Calculated properties

Compound, Symmetry, System, Functional, Remark, Result
In2AlGaS4, P1, -, PET-OMAD-S (machine-learned potential), -, shear modulus (Hill average) 15.00 GPa; Young's modulus (Hill average) 36.92 GPa; Poisson's ratio (Hill average) 0.231; longitudinal speed of sound in a polycrystal 3.271 km/s; transverse speed of sound in a polycrystal 1.936 km/s; elastic Debye temperature 222.6 K
SiGeO4, #65, -, PBEsol, -, shear modulus (Hill average) 167.0 GPa; Young's modulus (Hill average) 413.3 GPa; transverse speed of sound in a polycrystal 5.620 km/s; elastic Debye temperature 904.5 K
Pt3BiSb2, #63, -, MACE-MPA-0 (machine-learned potential), -, shear modulus (Hill average) 32.08 GPa; Young's modulus (Hill average) 88.21 GPa; Poisson's ratio (Hill average) 0.375; longitudinal speed of sound in a polycrystal 3.515 km/s; transverse speed of sound in a polycrystal 1.573 km/s; elastic Debye temperature 188.1 K
In2B2PSb3, P-4m2, -, PET-OMat-S (machine-learned potential), -, shear modulus (Hill average) 29.42 GPa; Young's modulus (Hill average) 76.48 GPa; elastic constant C11 98.09 GPa; elastic constant C12 35.99 GPa; elastic constant C13 51.19 GPa; elastic constant C33 102.7 GPa
Sr2CdZnO2S2, #156, using the Ba2CdZnO2S2 cell parameters, rVV10, -, shear modulus (Hill average) 21.12 GPa; Young's modulus (Hill average) 52.97 GPa; elastic constant C11 70.06 GPa; elastic constant C12 23.27 GPa; elastic constant C13 19.55 GPa
V5Pt, #12, -, PET-OMat-S (machine-learned potential), -, shear modulus (Hill average) 68.10 GPa; Young's modulus (Hill average) 183.4 GPa; Poisson's ratio (Hill average) 0.347; longitudinal speed of sound in a polycrystal 5.644 km/s; transverse speed of sound in a polycrystal 2.735 km/s; elastic Debye temperature 382.7 K
PNO, #24, -, SevenNet-l3i5 (machine-learned potential), -, shear modulus (Hill average) 51.73 GPa; Young's modulus (Hill average) 114.2 GPa; Poisson's ratio (Hill average) 0.104; longitudinal speed of sound in a polycrystal 6.695 km/s; transverse speed of sound in a polycrystal 4.451 km/s; elastic Debye temperature 617.5 K
CsK2I3, #164, -, PET-MAD-S 1.6+D3(BJ) (machine-learned potential), -, shear modulus (Hill average) 6.37 GPa; Young's modulus (Hill average) 16.24 GPa; elastic constant C11 19.35 GPa; elastic constant C12 5.53 GPa; elastic constant C13 10.17 GPa; elastic constant C33 18.41 GPa
MgMn3Te4, #215, -, PET-OMat-S (machine-learned potential), not the ground state, shear modulus (Hill average) 11.54 GPa; Young's modulus (Hill average) 31.48 GPa; elastic constant C11 47.54 GPa; elastic constant C12 33.86 GPa; elastic constant C44 16.39 GPa; Poisson's ratio (Hill average) 0.363
MgHg2Te3, #44, -, PBEsol, -, shear modulus (Hill average) 12.93 GPa; Young's modulus (Hill average) 34.98 GPa; Poisson's ratio (Hill average) 0.353; longitudinal speed of sound in a polycrystal 2.947 km/s; transverse speed of sound in a polycrystal 1.405 km/s
KLuO2, #194, P = 10 GPa, PBEsol, -, shear modulus (Hill average) 72.37 GPa; Young's modulus (Hill average) 184.5 GPa; elastic constant C11 260.6 GPa; elastic constant C12 91.64 GPa; elastic constant C13 76.47 GPa
C2H8CdI2N4Te2, #14, -, SevenNet-l3i5+D3(BJ) (machine-learned potential), -, shear modulus (Hill average) 4.20 GPa; Young's modulus (Hill average) 11.13 GPa; Poisson's ratio (Hill average) 0.324; longitudinal speed of sound in a polycrystal 2.098 km/s; transverse speed of sound in a polycrystal 1.070 km/s; elastic Debye temperature 139.1 K
Ba2SnO2Te2, #11, -, SevenNet-0 (machine-learned potential), -, shear modulus (Hill average) 6.05 GPa; Young's modulus (Hill average) 15.81 GPa; Poisson's ratio (Hill average) 0.306; longitudinal speed of sound in a polycrystal 2.189 km/s; transverse speed of sound in a polycrystal 1.158 km/s; elastic Debye temperature 117.0 K
AlInS2, #160, -, PET-OMAD-S (machine-learned potential), -, shear modulus (Hill average) 32.34 GPa; Young's modulus (Hill average) 82.46 GPa; elastic constant C11 110.9 GPa; elastic constant C12 38.38 GPa; elastic constant C13 32.05 GPa; elastic constant C33 122.7 GPa
FeCoPtPd, Pmmm, -, MACE-MPA-0 (machine-learned potential), -, shear modulus (Hill average) 93.00 GPa; Young's modulus (Hill average) 241.1 GPa; Poisson's ratio (Hill average) 0.296; longitudinal speed of sound in a polycrystal 5.064 km/s; transverse speed of sound in a polycrystal 2.725 km/s; elastic Debye temperature 377.6 K
Ca2SnO4, #139, P = 16 GPa, PET-MAD-S 1.6 (machine-learned potential), -, shear modulus (Hill average) 83.81 GPa; Young's modulus (Hill average) 220.8 GPa; elastic constant C11 375.2 GPa; elastic constant C12 86.72 GPa; elastic constant C13 128.5 GPa; elastic constant C33 377.5 GPa